| compound | space group | method | incompressibility [GPa] | experiment |
|---|---|---|---|---|
| ordered Si2.5Ge0.5N4 | Pm | PET-OMat-S+D3(BJ) (machine-learned potential) | 227 | - |
| SrPbO3 | Imma | SevenNet-0 (machine-learned potential) | 102 | - |
| zinc blende CdSe | - | GGA-PBE | 45 | CdSe (P63mc): bulk modulus 53 GPa |
| Hf3S5Se | Cm | PET-OMat-S+D3(BJ) (machine-learned potential) | 38 | - |
| Hf5N5S2 | C2/m | SevenNet-l3i5 (machine-learned potential) | 156 | - |
| HfTaZr2Fe8 | P3m1 | PET-OMat-S (machine-learned potential) | 104 | - |
| ordered In0.5Al0.5Te | P-6m2 | PBE+D3(BJ) | 25 | - |
| ordered GaAl0.5In0.5O3 | R3 | GGA-PBEsol | 202 | - |